Simulation summary

- ordered Mg0.5Zn0.5O [No. 123]: r2SCAN meta-GGA (remark: doubtful: it includes the strain energy of another functional's geometry) E_mix (ref. MgO and ZnO, both Fm-3m) -5.491 meV/atom